Relaxed structures from a DFT study of the etch step (*O)2Si(OH)2 + H2O(g) → (*O)Si(OH)3 + *OH (H2O breaking the Si-O back bond, with a neighbouring group of the surface as the proton's relay; once the site has reacted with 1 H2O) on α-cristobalite SiO2(101) with 4.9 NH2 per nm²

They can include metastable forms, forms that only their symmetry keeps from distorting, and reference structures, such as a clean host or a free molecule. Many lattices were held, and may come from another functional. Learned potentials proposed many of the starting structures, and made any amorphous part.

A slab (23 H, 7 N, 57 O and 32 Si atoms), relaxed in r2SCAN+rVV10 with the first 40 atoms held:
119
Lattice="12.8567 0 0 -2.0524 12.6918 0 0 0 22.5" pbc="T T F"
H 7.08 2.814 6
H 3.353 5.987 6
H -0.375 9.16 6
H 8.755 12.333 6
H 1.73 0.184 6.474
H 10.859 3.357 6.474
H 7.132 6.53 6.474
H 3.405 9.703 6.474
O 5.86 1.102 7.332
O 2.133 4.275 7.332
O 11.262 7.448 7.332
O 7.535 10.621 7.332
Si 6.589 2.542 7.355
Si 2.862 5.715 7.355
Si -0.866 8.888 7.355
Si 8.264 12.061 7.355
Si 2.254 0.295 7.843
O 9.267 0.518 7.774
Si 11.383 3.467 7.843
O 5.539 3.691 7.774
Si 7.656 6.64 7.843
O 1.812 6.864 7.774
Si 3.929 9.813 7.843
O 10.941 10.037 7.774
O 0 2.816 7.898
O 9.129 5.989 7.898
O 5.402 9.162 7.898
O 1.675 12.335 7.898
Si 5.232 0.017 8.345
O 2.383 1.84 8.29
Si 1.505 3.19 8.345
O 11.512 5.013 8.29
Si 10.634 6.363 8.345
O 7.785 8.186 8.29
Si 6.907 9.536 8.345
O 4.058 11.358 8.29
O 7.806 2.577 8.414
O 4.078 5.75 8.414
O 0.351 8.923 8.414
O 9.481 12.096 8.414
Si 9.105 1.721 8.847
O 10.409 2.675 8.868
Si 5.376 4.892 8.851
O 6.681 5.846 8.868
Si 1.648 8.066 8.851
O 2.957 9.016 8.867
Si 10.778 11.238 8.853
O -0.773 12.192 8.867
O 5.278 0.644 9.833
O 1.537 3.822 9.826
O 10.67 7 9.824
O 6.946 10.16 9.832
O 8.903 1.148 10.344
O 5.17 4.321 10.349
O 1.432 7.501 10.349
O 10.563 10.676 10.352
O 1.823 11.637 11.248
Si 4.641 0.369 11.29
O 0.145 2.167 11.323
Si 0.935 3.58 11.299
O 9.29 5.342 11.32
Si 10.072 6.76 11.297
O 5.579 8.477 11.322
Si 6.348 9.899 11.302
O -0.082 4.784 11.648
O 9.045 7.957 11.645
O 3.627 1.57 11.651
O 5.311 11.087 11.659
Si 9.47 1.324 11.847
Si 5.738 4.462 11.856
O 3.483 7 11.942
Si 2.013 7.662 11.851
Si -1.717 10.84 11.857
O 10.934 0.665 11.99
O 7.219 3.831 11.963
O -0.245 10.198 11.959
O 9.585 2.873 12.295
O 5.843 6.011 12.324
O 2.15 9.214 12.292
O -1.606 12.391 12.308
O 5.823 0.368 12.406
Si 12.457 1.079 12.392
O 2.138 3.587 12.378
Si 8.733 4.25 12.378
O 11.268 6.782 12.381
Si 4.997 7.39 12.374
O 7.531 9.939 12.403
Si 1.275 10.582 12.369
O 8.45 0.541 12.838
Si 3.434 2.709 12.799
Si -0.28 5.916 12.799
Si 8.852 9.081 12.803
Si 5.115 12.251 12.765
O 4.756 3.651 12.856
O 1.026 6.875 12.867
O 10.148 10.049 12.867
N -0.188 1.745 13.947
N 8.935 4.91 13.939
N 5.175 8.055 13.943
N 1.395 11.202 13.945
H -0.382 2.736 14.079
H 8.746 5.902 14.063
H 4.819 8.998 14.066
H 1.118 12.169 14.092
O 4.903 11.581 14.246
N 3.166 2.008 14.321
N -0.533 5.179 14.315
N 8.604 8.348 14.32
H 2.273 11.042 14.423
H 2.201 1.932 14.622
H 11.347 5.085 14.579
H 7.638 8.256 14.615
H 12.348 1.216 14.746
H 8.578 4.388 14.727
H 4.857 7.481 14.714
H 5.714 11.469 14.75
H 3.806 2.149 15.085
H 0.031 5.477 15.097
H 9.219 8.566 15.089

A slab (23 H, 7 N, 57 O and 32 Si atoms), relaxed in r2SCAN+rVV10 with the first 40 atoms held:
119
Lattice="12.8567 0 0 -2.0524 12.6918 0 0 0 22.5" pbc="T T F"
H 7.08 2.814 6
H 3.353 5.987 6
H -0.375 9.16 6
H 8.755 12.333 6
H 1.73 0.184 6.474
H 10.859 3.357 6.474
H 7.132 6.53 6.474
H 3.405 9.703 6.474
O 5.86 1.102 7.332
O 2.133 4.275 7.332
O 11.262 7.448 7.332
O 7.535 10.621 7.332
Si 6.589 2.542 7.355
Si 2.862 5.715 7.355
Si -0.866 8.888 7.355
Si 8.264 12.061 7.355
Si 2.254 0.295 7.843
O 9.267 0.518 7.774
Si 11.383 3.467 7.843
O 5.539 3.691 7.774
Si 7.656 6.64 7.843
O 1.812 6.864 7.774
Si 3.929 9.813 7.843
O 10.941 10.037 7.774
O 0 2.816 7.898
O 9.129 5.989 7.898
O 5.402 9.162 7.898
O 1.675 12.335 7.898
Si 5.232 0.017 8.345
O 2.383 1.84 8.29
Si 1.505 3.19 8.345
O 11.512 5.013 8.29
Si 10.634 6.363 8.345
O 7.785 8.186 8.29
Si 6.907 9.536 8.345
O 4.058 11.358 8.29
O 7.806 2.577 8.414
O 4.078 5.75 8.414
O 0.351 8.923 8.414
O 9.481 12.096 8.414
Si 9.105 1.721 8.847
O 10.409 2.675 8.868
Si 5.376 4.893 8.851
O 6.681 5.846 8.868
Si 1.648 8.066 8.851
O 2.957 9.016 8.867
Si 10.778 11.238 8.852
O -0.774 12.192 8.867
O 5.276 0.644 9.833
O 1.538 3.824 9.825
O 10.67 7 9.825
O 6.947 10.16 9.832
O 8.902 1.148 10.344
O 5.17 4.322 10.349
O 1.431 7.501 10.349
O 10.565 10.674 10.352
Si 4.642 0.369 11.291
O 0.147 2.167 11.32
Si 0.936 3.581 11.298
O 9.29 5.342 11.321
Si 10.072 6.76 11.298
O 5.578 8.478 11.322
Si 6.348 9.9 11.301
O 1.824 11.637 11.25
O -0.082 4.784 11.646
O 9.045 7.958 11.646
O 3.626 1.57 11.654
O 5.312 11.088 11.658
Si 9.47 1.324 11.847
Si 2.013 7.661 11.85
Si 5.739 4.464 11.856
O 3.483 6.999 11.94
Si -1.715 10.839 11.857
O 10.934 0.666 11.988
O 7.219 3.831 11.963
O -0.244 10.197 11.962
O 9.585 2.873 12.295
O 5.845 6.013 12.323
O 2.15 9.213 12.294
O -1.606 12.391 12.304
O 5.825 0.371 12.406
Si 12.457 1.079 12.389
O 2.139 3.59 12.375
Si 8.734 4.25 12.379
O 11.268 6.781 12.382
Si 4.997 7.39 12.372
O 7.53 9.939 12.403
Si 1.277 10.581 12.371
O 8.451 0.54 12.838
Si 3.435 2.712 12.8
Si -0.28 5.915 12.798
Si 8.852 9.082 12.803
Si 5.114 12.251 12.765
O 4.756 3.655 12.856
O 1.027 6.872 12.866
O 10.148 10.05 12.866
N -0.186 1.745 13.944
N 8.936 4.909 13.94
N 5.171 8.055 13.942
N 1.403 11.2 13.946
H -0.377 2.737 14.074
H 8.746 5.901 14.065
H 4.803 8.993 14.067
H 1.148 12.172 14.098
O 4.901 11.581 14.246
N 3.17 2.013 14.323
N -0.531 5.175 14.313
N 8.604 8.35 14.321
H 2.266 11.009 14.438
H 2.203 1.923 14.613
H 11.351 5.085 14.584
H 7.638 8.258 14.616
H 12.343 1.219 14.742
H 8.581 4.386 14.729
H 4.861 7.476 14.713
H 5.715 11.438 14.735
H 3.791 2.197 15.094
H 0.042 5.463 15.093
H 9.22 8.568 15.089

A slab (23 H, 7 N, 57 O and 32 Si atoms), relaxed in r2SCAN+rVV10 with the first 40 atoms held:
119
Lattice="12.8567 0 0 -2.0524 12.6918 0 0 0 22.5" pbc="T T F"
H 7.08 2.814 6
H 3.353 5.987 6
H -0.375 9.16 6
H 8.755 12.333 6
H 1.73 0.184 6.474
H 10.859 3.357 6.474
H 7.132 6.53 6.474
H 3.405 9.703 6.474
O 5.86 1.102 7.332
O 2.133 4.275 7.332
O 11.262 7.448 7.332
O 7.535 10.621 7.332
Si 6.589 2.542 7.355
Si 2.862 5.715 7.355
Si -0.866 8.888 7.355
Si 8.264 12.061 7.355
Si 2.254 0.295 7.843
O 9.267 0.518 7.774
Si 11.383 3.467 7.843
O 5.539 3.691 7.774
Si 7.656 6.64 7.843
O 1.812 6.864 7.774
Si 3.929 9.813 7.843
O 10.941 10.037 7.774
O 0 2.816 7.898
O 9.129 5.989 7.898
O 5.402 9.162 7.898
O 1.675 12.335 7.898
Si 5.232 0.017 8.345
O 2.383 1.84 8.29
Si 1.505 3.19 8.345
O 11.512 5.013 8.29
Si 10.634 6.363 8.345
O 7.785 8.186 8.29
Si 6.907 9.536 8.345
O 4.058 11.358 8.29
O 7.806 2.577 8.414
O 4.078 5.75 8.414
O 0.351 8.923 8.414
O 9.481 12.096 8.414
Si 9.103 1.719 8.856
O 10.409 2.672 8.868
Si 5.376 4.892 8.852
O 6.681 5.846 8.867
Si 1.649 8.065 8.85
O 2.954 9.019 8.867
Si 10.781 11.239 8.854
O -0.773 12.195 8.866
O 5.262 0.676 9.811
O 1.536 3.824 9.826
O 10.663 6.998 9.825
O 6.94 10.174 9.824
O 1.439 7.498 10.35
O 8.893 1.154 10.357
O 5.171 4.328 10.354
O 10.606 10.672 10.359
Si 4.647 0.457 11.277
O 0.126 2.197 11.334
Si 0.92 3.607 11.297
O 9.282 5.352 11.338
Si 10.058 6.773 11.299
O 5.549 8.531 11.329
Si 6.334 9.946 11.297
O 1.835 11.718 11.316
O 3.613 1.648 11.611
O -0.091 4.822 11.626
O 9.035 7.977 11.633
O 5.308 11.147 11.636
Si 9.442 1.321 11.874
Si 5.729 4.501 11.864
Si 2.007 7.674 11.854
Si -1.712 10.864 11.875
O 10.917 0.681 12.003
O 7.201 3.859 11.997
O 3.478 7.025 11.979
O -0.23 10.246 12.054
O 5.855 0.507 12.347
O 9.555 2.874 12.312
O 5.842 6.056 12.302
O 2.134 9.233 12.277
O -1.621 12.42 12.303
Si 12.435 1.104 12.399
O 2.112 3.629 12.39
Si 8.724 4.263 12.401
O 11.257 6.809 12.382
Si 4.997 7.435 12.385
O 7.53 9.971 12.382
Si 1.313 10.623 12.388
Si 3.421 2.757 12.786
Si -0.293 5.938 12.791
Si 8.84 9.103 12.791
Si 5.074 12.286 12.768
O 8.442 0.529 12.879
O 4.727 3.717 12.869
O 1.011 6.903 12.873
O 10.144 10.064 12.869
N 5.211 8.089 13.948
N 1.645 11.275 13.944
N -0.202 1.764 13.958
N 8.948 4.922 13.958
H -0.37 2.761 14.076
H 8.773 5.917 14.085
H 5.003 9.073 14.089
H 1.401 12.256 14.087
O 4.728 11.588 14.198
N 3.177 1.982 14.286
N -0.543 5.183 14.299
N 8.593 8.353 14.304
H 3.763 11.455 14.284
H 2.2 1.878 14.548
H 11.335 5.075 14.555
H 7.615 8.252 14.561
H 12.271 1.256 14.744
H 4.888 7.552 14.741
H 1.33 10.736 14.741
H 8.594 4.404 14.751
H 3.74 2.265 15.075
H 0.013 5.475 15.088
H 9.141 8.672 15.089

A slab (25 H, 7 N, 58 O and 32 Si atoms), relaxed in r2SCAN+rVV10 with the first 40 atoms held:
122
Lattice="12.8567 0 0 -2.0524 12.6918 0 0 0 22.5" pbc="T T F"
H 7.08 2.814 6
H 3.353 5.987 6
H -0.375 9.16 6
H 8.755 12.333 6
H 1.73 0.184 6.474
H 10.859 3.357 6.474
H 7.132 6.53 6.474
H 3.405 9.703 6.474
O 5.86 1.102 7.332
O 2.133 4.275 7.332
O 11.262 7.448 7.332
O 7.535 10.621 7.332
Si 6.589 2.542 7.355
Si 2.862 5.715 7.355
Si -0.866 8.888 7.355
Si 8.264 12.061 7.355
Si 2.254 0.295 7.843
O 9.267 0.518 7.774
Si 11.383 3.467 7.843
O 5.539 3.691 7.774
Si 7.656 6.64 7.843
O 1.812 6.864 7.774
Si 3.929 9.813 7.843
O 10.941 10.037 7.774
O 0 2.816 7.898
O 9.129 5.989 7.898
O 5.402 9.162 7.898
O 1.675 12.335 7.898
Si 5.232 0.017 8.345
O 2.383 1.84 8.29
Si 1.505 3.19 8.345
O 11.512 5.013 8.29
Si 10.634 6.363 8.345
O 7.785 8.186 8.29
Si 6.907 9.536 8.345
O 4.058 11.358 8.29
O 7.806 2.577 8.414
O 4.078 5.75 8.414
O 0.351 8.923 8.414
O 9.481 12.096 8.414
Si 5.376 4.895 8.848
Si 9.101 1.717 8.857
O 10.407 2.669 8.871
O 6.682 5.845 8.868
Si 1.648 8.066 8.851
O 2.954 9.019 8.864
Si 10.782 11.239 8.856
O -0.772 12.195 8.864
O 5.283 0.659 9.821
O 1.521 3.83 9.824
O 10.653 7.007 9.822
O 6.988 10.157 9.823
O 5.162 4.333 10.349
O 8.868 1.135 10.356
O 1.438 7.511 10.353
O 10.614 10.686 10.365
H 5.363 11.944 11.012
Si 4.61 0.544 11.279
O 0.047 2.274 11.349
Si 0.874 3.663 11.289
Si 10.011 6.854 11.29
O 5.539 8.532 11.348
Si 6.297 9.961 11.267
O 9.165 5.474 11.351
O 5.167 11.106 11.448
O 1.825 11.801 11.389
O 3.529 1.734 11.488
O -0.11 4.907 11.583
O 9.032 8.103 11.582
Si 9.401 1.396 11.876
Si 5.694 4.521 11.861
Si 1.976 7.72 11.865
Si -1.734 10.927 11.887
O 10.858 0.728 12.047
O 7.164 3.877 12.039
O 3.441 7.062 12.024
O -0.25 10.325 12.107
O 9.562 2.977 12.186
O 5.792 6.065 12.317
O 2.103 9.282 12.263
O -1.659 12.495 12.271
O 5.774 0.771 12.358
Si 12.383 1.164 12.41
O 2.062 3.683 12.393
Si 8.694 4.328 12.39
O 11.2 6.852 12.385
Si 4.967 7.458 12.41
O 7.461 10.033 12.387
Si 1.303 10.679 12.429
Si 3.36 2.774 12.731
Si -0.337 5.992 12.775
Si 8.795 9.188 12.774
O 8.368 0.698 12.899
O 4.697 3.705 12.858
O 0.956 6.97 12.877
O 10.092 10.162 12.877
Si 6.875 0.666 13.538
N -0.233 1.81 13.97
H 6.278 2.72 14.043
N 8.939 4.919 13.969
N 5.201 8.109 13.971
N 1.65 11.296 13.994
H -0.385 2.811 14.09
H 8.76 5.907 14.137
H 5.032 9.101 14.098
H 1.373 12.266 14.148
N 3.144 1.937 14.2
N -0.579 5.199 14.264
N 8.563 8.387 14.263
H 3.698 11.659 14.319
O 4.612 12.001 14.396
H 2.177 1.846 14.501
O 6.676 1.972 14.506
H 11.302 5.083 14.525
H 7.588 8.275 14.526
H 8.607 4.357 14.742
H 12.238 1.307 14.758
H 4.846 7.596 14.767
H 1.366 10.736 14.788
H 3.764 2.129 14.973
H -0.015 5.468 15.057
H 9.117 8.684 15.053

A slab (25 H, 7 N, 58 O and 32 Si atoms), relaxed in r2SCAN+rVV10 with the first 40 atoms held:
122
Lattice="12.8567 0 0 -2.0524 12.6918 0 0 0 22.5" pbc="T T F"
H 7.08 2.814 6
H 3.353 5.987 6
H -0.375 9.16 6
H 8.755 12.333 6
H 1.73 0.184 6.474
H 10.859 3.357 6.474
H 7.132 6.53 6.474
H 3.405 9.703 6.474
O 5.86 1.102 7.332
O 2.133 4.275 7.332
O 11.262 7.448 7.332
O 7.535 10.621 7.332
Si 6.589 2.542 7.355
Si 2.862 5.715 7.355
Si -0.866 8.888 7.355
Si 8.264 12.061 7.355
Si 2.254 0.295 7.843
O 9.267 0.518 7.774
Si 11.383 3.467 7.843
O 5.539 3.691 7.774
Si 7.656 6.64 7.843
O 1.812 6.864 7.774
Si 3.929 9.813 7.843
O 10.941 10.037 7.774
O 0 2.816 7.898
O 9.129 5.989 7.898
O 5.402 9.162 7.898
O 1.675 12.335 7.898
Si 5.232 0.017 8.345
O 2.383 1.84 8.29
Si 1.505 3.19 8.345
O 11.512 5.013 8.29
Si 10.634 6.363 8.345
O 7.785 8.186 8.29
Si 6.907 9.536 8.345
O 4.058 11.358 8.29
O 7.806 2.577 8.414
O 4.078 5.75 8.414
O 0.351 8.923 8.414
O 9.481 12.096 8.414
Si 5.376 4.893 8.849
Si 9.102 1.716 8.86
O 10.407 2.671 8.865
O 6.683 5.843 8.868
Si 1.647 8.065 8.852
O 2.955 9.025 8.877
Si 10.781 11.24 8.853
O -0.77 12.193 8.866
O 5.279 0.664 9.817
O 1.532 3.824 9.826
O 10.663 6.995 9.826
O 6.933 10.163 9.827
O 8.886 1.143 10.353
O 5.154 4.328 10.35
O 1.436 7.504 10.352
O 10.61 10.676 10.358
H 4.286 10.703 11.243
Si 4.656 0.485 11.287
O 0.095 2.212 11.333
Si 0.905 3.611 11.294
Si 10.048 6.802 11.302
O 5.708 8.323 11.258
Si 6.325 9.831 11.284
O 9.232 5.404 11.356
O 1.98 11.68 11.367
O 3.503 1.594 11.537
O -0.092 4.835 11.623
O 9.054 8.032 11.616
O 5.131 10.857 11.681
Si 9.426 1.336 11.87
Si 5.717 4.435 11.859
O 3.489 7.025 11.946
Si 2.012 7.665 11.855
Si -1.704 10.889 11.87
O 10.893 0.671 12.008
O 7.202 3.817 11.966
O -0.206 10.294 12.027
O 9.593 2.91 12.234
O 2.138 9.221 12.293
O -1.622 12.447 12.289
O 5.807 0.722 12.369
Si 12.407 1.114 12.396
O 2.106 3.621 12.386
Si 8.719 4.263 12.384
O 5.786 5.947 12.415
O 11.253 6.818 12.381
Si 5.02 7.371 12.375
O 7.502 9.981 12.376
Si 1.334 10.622 12.417
Si 3.376 2.682 12.746
O 4.746 3.565 12.837
Si -0.3 5.945 12.793
Si 8.834 9.143 12.786
O 8.424 0.609 12.9
O 1.017 6.895 12.874
O 10.146 10.1 12.866
Si 6.931 0.62 13.529
N 5.21 8.125 13.894
N -0.231 1.773 13.955
H 6.256 2.654 14.018
N 8.905 4.871 13.964
H 5.048 9.126 13.95
N 1.619 11.269 13.978
H -0.407 2.77 14.071
H 8.695 5.853 14.125
H 1.363 12.25 14.109
N 3.148 1.89 14.238
N -0.558 5.196 14.299
N 8.595 8.385 14.293
H 3.737 11.648 14.369
O 4.648 11.988 14.434
H 2.18 1.814 14.538
O 6.76 1.96 14.46
H 11.325 5.089 14.568
H 7.627 8.308 14.587
H 12.235 1.266 14.738
H 8.564 4.3 14.727
H 4.82 7.671 14.709
H 1.295 10.731 14.772
H 3.767 2.099 15.008
H 0.021 5.449 15.085
H 9.195 8.634 15.064

A slab (25 H, 7 N, 58 O and 32 Si atoms), relaxed in r2SCAN+rVV10 with the first 40 atoms held:
122
Lattice="12.8567 0 0 -2.0524 12.6918 0 0 0 22.5" pbc="T T F"
H 7.08 2.814 6
H 3.353 5.987 6
H -0.375 9.16 6
H 8.755 12.333 6
H 1.73 0.184 6.474
H 10.859 3.357 6.474
H 7.132 6.53 6.474
H 3.405 9.703 6.474
O 5.86 1.102 7.332
O 2.133 4.275 7.332
O 11.262 7.448 7.332
O 7.535 10.621 7.332
Si 6.589 2.542 7.355
Si 2.862 5.715 7.355
Si -0.866 8.888 7.355
Si 8.264 12.061 7.355
Si 2.254 0.295 7.843
O 9.267 0.518 7.774
Si 11.383 3.467 7.843
O 5.539 3.691 7.774
Si 7.656 6.64 7.843
O 1.812 6.864 7.774
Si 3.929 9.813 7.843
O 10.941 10.037 7.774
O 0 2.816 7.898
O 9.129 5.989 7.898
O 5.402 9.162 7.898
O 1.675 12.335 7.898
Si 5.232 0.017 8.345
O 2.383 1.84 8.29
Si 1.505 3.19 8.345
O 11.512 5.013 8.29
Si 10.634 6.363 8.345
O 7.785 8.186 8.29
Si 6.907 9.536 8.345
O 4.058 11.358 8.29
O 7.806 2.577 8.414
O 4.078 5.75 8.414
O 0.351 8.923 8.414
O 9.481 12.096 8.414
Si 1.65 8.067 8.849
Si 9.1 1.717 8.857
O 10.408 2.671 8.867
Si 5.378 4.893 8.851
O 6.683 5.844 8.867
O 2.955 9.019 8.867
Si 10.782 11.24 8.853
O -0.771 12.194 8.867
O 5.267 0.686 9.809
O 1.515 3.812 9.833
O 10.662 6.993 9.827
O 6.943 10.167 9.824
O 5.167 4.324 10.348
O 8.879 1.157 10.359
O 1.439 7.515 10.354
O 10.618 10.678 10.362
Si 4.613 0.547 11.263
O 0.01 2.234 11.328
Si 0.851 3.618 11.286
Si 10.035 6.806 11.297
O 5.717 8.353 11.297
Si 6.331 9.861 11.279
O 9.21 5.413 11.352
O 1.934 11.755 11.404
O 3.455 1.659 11.479
O -0.127 4.865 11.587
O 9.046 8.041 11.607
O 5.148 10.918 11.561
Si 9.391 1.365 11.878
Si 5.691 4.435 11.874
Si 2.01 7.688 11.856
Si -1.717 10.909 11.878
O 7.174 3.807 12.006
O 3.488 7.054 11.967
O 10.838 0.675 12.071
O -0.215 10.336 12.074
O 9.569 2.933 12.251
O 2.12 9.243 12.303
O -1.666 12.47 12.287
O 5.739 0.889 12.367
Si 12.362 1.133 12.407
O 2.015 3.615 12.412
Si 8.684 4.285 12.39
O 5.796 5.96 12.395
O 11.23 6.829 12.389
Si 5.027 7.378 12.382
O 7.509 9.989 12.387
Si 1.337 10.652 12.42
H 4.898 11.026 12.498
Si 3.326 2.711 12.722
O 4.649 3.639 12.82
Si -0.312 5.96 12.774
Si 8.836 9.144 12.784
O 8.351 0.67 12.912
O 1.005 6.909 12.865
O 10.144 10.105 12.874
Si 6.847 0.586 13.482
N 5.226 8.069 13.938
N -0.248 1.797 13.962
N 8.883 4.921 13.963
N 1.669 11.286 13.994
H -0.396 2.799 14.074
H 8.73 5.921 14.08
H 4.986 9.046 14.065
H 3.566 11.554 14.143
O 4.536 11.758 14.06
H 1.368 12.256 14.126
N 3.131 1.865 14.196
N -0.561 5.187 14.274
N 8.601 8.371 14.288
H 2.168 1.809 14.519
H 11.321 5.091 14.546
H 7.627 8.266 14.555
O 6.625 1.69 14.673
H 8.44 4.417 14.72
H 4.868 7.536 14.721
H 12.215 1.302 14.751
H 1.347 10.733 14.78
H 3.766 2.101 14.946
H 0.019 5.441 15.059
H 9.168 8.655 15.072
H 7.092 1.495 15.489

A slab (25 H, 7 N, 58 O and 32 Si atoms), relaxed in r2SCAN+rVV10 with the first 40 atoms held:
122
Lattice="12.8567 0 0 -2.0524 12.6918 0 0 0 25" pbc="T T F"
H 7.08 2.814 6
H 3.353 5.987 6
H -0.375 9.16 6
H 8.755 12.333 6
H 1.73 0.184 6.474
H 10.859 3.357 6.474
H 7.132 6.53 6.474
H 3.405 9.703 6.474
O 5.86 1.102 7.332
O 2.133 4.275 7.332
O 11.262 7.448 7.332
O 7.535 10.621 7.332
Si 6.589 2.542 7.355
Si 2.862 5.715 7.355
Si -0.866 8.888 7.355
Si 8.264 12.061 7.355
Si 2.254 0.295 7.843
O 9.267 0.518 7.774
Si 11.383 3.467 7.843
O 5.539 3.691 7.774
Si 7.656 6.64 7.843
O 1.812 6.864 7.774
Si 3.929 9.813 7.843
O 10.941 10.037 7.774
O 0 2.816 7.898
O 9.129 5.989 7.898
O 5.402 9.162 7.898
O 1.675 12.335 7.898
Si 5.232 0.017 8.345
O 2.383 1.84 8.29
Si 1.505 3.19 8.345
O 11.512 5.013 8.29
Si 10.634 6.363 8.345
O 7.785 8.186 8.29
Si 6.907 9.536 8.345
O 4.058 11.358 8.29
O 7.806 2.577 8.414
O 4.078 5.75 8.414
O 0.351 8.923 8.414
O 9.481 12.096 8.414
Si 5.377 4.895 8.846
Si 9.101 1.716 8.857
O 10.407 2.668 8.87
O 6.682 5.845 8.868
Si 1.649 8.067 8.85
O 2.955 9.019 8.865
Si 10.782 11.239 8.856
O -0.772 12.195 8.864
O 5.283 0.659 9.821
O 1.52 3.832 9.823
O 10.654 7.007 9.822
O 6.986 10.157 9.823
O 5.159 4.333 10.347
O 8.866 1.134 10.356
O 1.436 7.51 10.351
O 10.615 10.686 10.365
H 5.359 11.942 11.017
Si 4.611 0.543 11.28
O 0.049 2.27 11.346
Si 0.873 3.661 11.288
O 9.164 5.474 11.35
Si 10.011 6.854 11.289
O 5.539 8.531 11.349
Si 6.297 9.959 11.269
O 1.828 11.8 11.39
O 3.528 1.731 11.489
O 5.166 11.103 11.453
O -0.113 4.903 11.585
O 9.033 8.103 11.583
Si 9.4 1.398 11.875
Si 5.692 4.521 11.858
Si 1.976 7.718 11.863
Si -1.734 10.926 11.887
O 10.856 0.727 12.044
O 7.162 3.876 12.034
O 3.44 7.059 12.016
O -0.25 10.325 12.106
O 9.563 2.979 12.186
O 5.791 6.064 12.317
O 2.103 9.28 12.264
O -1.66 12.494 12.272
O 5.776 0.771 12.358
Si 12.381 1.163 12.408
O 2.061 3.682 12.392
Si 8.691 4.328 12.388
O 11.199 6.85 12.385
Si 4.965 7.456 12.409
O 7.461 10.032 12.388
Si 1.304 10.677 12.43
Si 3.359 2.774 12.731
Si -0.338 5.991 12.775
Si 8.795 9.188 12.775
O 8.368 0.702 12.9
O 4.696 3.705 12.855
O 0.956 6.968 12.874
O 10.093 10.16 12.877
Si 6.875 0.671 13.54
N -0.236 1.814 13.967
H 6.279 2.728 14.038
N 8.932 4.92 13.967
N 5.193 8.106 13.971
N 1.654 11.293 13.995
H -0.391 2.814 14.087
H 8.747 5.907 14.135
H 5.018 9.097 14.1
N 3.144 1.941 14.202
H 1.372 12.262 14.152
N -0.582 5.203 14.266
N 8.563 8.39 14.265
H 3.702 11.664 14.324
O 4.614 12.01 14.403
H 2.18 1.855 14.509
O 6.675 1.98 14.504
H 11.299 5.09 14.529
H 7.589 8.289 14.538
H 8.602 4.356 14.739
H 12.235 1.311 14.755
H 4.842 7.59 14.766
H 1.373 10.73 14.788
H 3.773 2.126 14.97
H -0.015 5.469 15.057
H 9.132 8.67 15.05

A slab (27 H, 7 N, 59 O and 32 Si atoms), relaxed in r2SCAN+rVV10 with the first 40 atoms held:
125
Lattice="12.8567 0 0 -2.0524 12.6918 0 0 0 25" pbc="T T F"
H 7.08 2.814 6
H 3.353 5.987 6
H -0.375 9.16 6
H 8.755 12.333 6
H 1.73 0.184 6.474
H 10.859 3.357 6.474
H 7.132 6.53 6.474
H 3.405 9.703 6.474
O 5.86 1.102 7.332
O 2.133 4.275 7.332
O 11.262 7.448 7.332
O 7.535 10.621 7.332
Si 6.589 2.542 7.355
Si 2.862 5.715 7.355
Si -0.866 8.888 7.355
Si 8.264 12.061 7.355
Si 2.254 0.295 7.843
O 9.267 0.518 7.774
Si 11.383 3.467 7.843
O 5.539 3.691 7.774
Si 7.656 6.64 7.843
O 1.812 6.864 7.774
Si 3.929 9.813 7.843
O 10.941 10.037 7.774
O 0 2.816 7.898
O 9.129 5.989 7.898
O 5.402 9.162 7.898
O 1.675 12.335 7.898
Si 5.232 0.017 8.345
O 2.383 1.84 8.29
Si 1.505 3.19 8.345
O 11.512 5.013 8.29
Si 10.634 6.363 8.345
O 7.785 8.186 8.29
Si 6.907 9.536 8.345
O 4.058 11.358 8.29
O 7.806 2.577 8.414
O 4.078 5.75 8.414
O 0.351 8.923 8.414
O 9.481 12.096 8.414
Si 9.104 1.718 8.849
Si 5.375 4.894 8.848
Si 10.773 11.239 8.845
O 10.408 2.673 8.869
O 6.683 5.842 8.868
Si 1.649 8.067 8.856
O 2.955 9.019 8.866
O -0.77 12.185 8.869
O 1.551 3.826 9.825
O 10.681 7.009 9.82
O 6.99 10.161 9.822
O 5.287 0.602 9.854
O 8.894 1.128 10.342
O 5.15 4.328 10.346
O 10.505 10.685 10.336
O 1.45 7.529 10.369
H 5.367 11.879 11.24
Si 4.695 0.462 11.349
O 0.188 2.177 11.341
Si 0.951 3.603 11.3
O 9.246 5.41 11.319
Si 10.065 6.802 11.292
O 5.641 8.445 11.326
Si 6.349 9.9 11.279
O 5.178 10.984 11.543
O 1.913 11.718 11.494
O 3.611 1.639 11.596
O -0.083 4.799 11.621
O 9.065 8.021 11.62
Si 9.485 1.368 11.837
Si 5.74 4.473 11.841
O -0.256 10.202 11.806
Si -1.737 10.849 11.817
O 7.222 3.839 11.925
Si 2.003 7.677 11.884
O 10.944 0.69 11.957
O 3.487 7.058 11.995
O 9.633 2.94 12.187
O 5.82 6.004 12.342
O -1.599 12.394 12.286
O 5.88 0.64 12.42
Si 12.461 1.085 12.385
O 2.148 3.648 12.391
Si 8.734 4.278 12.353
O 11.261 6.79 12.381
Si 5.02 7.411 12.4
O 2.073 9.222 12.383
O 7.534 9.99 12.376
Si 1.209 10.585 12.391
Si 3.424 2.733 12.793
Si -0.296 5.909 12.79
Si 8.843 9.127 12.792
O 8.478 0.646 12.861
O 4.795 3.626 12.86
O 1.016 6.861 12.878
O 10.168 10.07 12.874
Si 7.024 0.683 13.577
N 8.912 4.876 13.938
N -0.21 1.729 13.955
H 6.222 2.709 13.978
N 5.243 8.085 13.954
N 1.038 11.203 14.005
H 0.633 12.14 13.974
H -0.371 2.73 14.064
H 8.716 5.862 14.096
H 5.038 9.073 14.062
N 3.135 2.058 14.309
N -0.56 5.151 14.291
N 8.592 8.365 14.294
O 6.808 2.072 14.411
H 2.178 1.906 14.6
H 11.325 5.052 14.569
H 7.616 8.267 14.558
H 0.406 10.632 14.559
O 4.937 12.116 14.579
H 12.208 1.234 14.72
H 8.526 4.312 14.684
H 4.879 7.574 14.747
H 3.827 1.679 14.938
H 0.042 5.356 15.072
H 9.159 8.638 15.082
H 4.19 12.139 15.217
H 2.147 11.74 15.294
O 2.653 12.24 15.989
H 2.547 11.747 16.808
